First-principles data

Formula	Space group	Case	Method	e²qQ/h for ⁶⁹Ga [MHz]	Local spin population from Voronoi analysis [electrons]
GaN	-	iron-lithium pair (Fe(Ga)–Li(Ga)), charge -2, spin 5/2, about Cs symmetry, nucleus: Ga with 4 N at 1.93 to 1.96 Å, 3.18 Å from the atom with the most spin, mean of 2 alike	r2SCAN on HSE06 geometries	-6.33	0.009
β-Ga2O3	C2/m, no. 12	fluorine-zinc pair (F(O)–Zn(Ga)), charge +1, spin 1/2, on the Ga site with 4 O at a mean 1.84 Å and the O site with 3 Ga at a mean 1.91 Å, about C1 symmetry, nucleus: Ga with 4 O at 1.82 to 1.90 Å, 1.9 Å from the atom with the most spin	PBEsol on HSE06 geometries	24.5	-0.003